Simulation summary

low-density a-InGaZnO₄ (ρ = 5.53 g/cm³), Zn atom (bonded to 5 O at 1.86 to 2.47 Å), quenched structure 3, no defects | LAK on r2SCAN geometries (remark: such values missed their lab check; a learned potential made the glass) | quadrupole coupling C_Q of ⁶⁷Zn -38.1 MHz